According to DFT-r2SCAN, tetragonal In6Pt4Ca (space group No. 121) has a net magnetic moment μ of 0.00 μB per atom.
According to DFT-r2SCAN, triclinic V2Ca2O7 (space group No. 2) has a net magnetic moment μ of 0.00 μB per atom.
According to rev-vdW-DF2, trigonal SbTe2 (space group No. 164) has a net magnetic moment μ of 0.00 μB per atom.
At the r2SCANh level, Mg15PbC8 (space group F-43m) shows a net magnetic moment μ of 0.00 μB per atom.
According to r2SCAN+rVV10, orthorhombic Ag3Tb2RbTe5 (space group No. 63) (remark: 4f moments left out) has a net magnetic moment μ of 0.00 μB per atom.
At the r2SCAN+rVV10 level, MgHg3Se4 (space group P-43m) shows a net magnetic moment μ of 0.00 μB per atom.
According to DFT-r2SCAN, orthorhombic Nb4Ta5 (space group No. 69) has a net magnetic moment μ of 0.00 μB per atom.
At the DFT-r2SCAN level, cubic Ga12FeSc4 (space group No. 229) shows a net magnetic moment μ of 0.10 μB per atom.
At the DFT-r2SCAN level, cubic Au7Cu (space group No. 225) shows a net magnetic moment μ of 0.00 μB per atom.
According to DFT-r2SCAN, tetragonal Ir2Zr2Ca (space group No. 139) has a net magnetic moment μ of 0.00 μB per atom.
At the r2SCAN+rVV10 level, cubic Zn3N2 (space group No. 206) shows a net magnetic moment μ of 0.00 μB per atom.
At the r2SCAN+rVV10 level, orthorhombic Zn2TeS (space group No. 33) shows a net magnetic moment μ of 0.00 μB per atom.
At the DFT-r2SCAN level, Sc2Pt2Sn (space group P4/mbm) shows a net magnetic moment μ of 0.00 μB per atom.
At the DFT-r2SCAN level, Hf2ZrN (space group Cmmm) shows a net magnetic moment μ of 0.00 μB per atom.
At the r2SCAN+rVV10 level, Sm16WZn7Sb32 (space group I-42m) (remark: 4f moments left out) shows a net magnetic moment μ of 0.05 μB per atom.
At the HSE06+D3 level, triclinic CdLiBO3 (space group No. 2) shows a net magnetic moment μ of 0.00 μB per atom.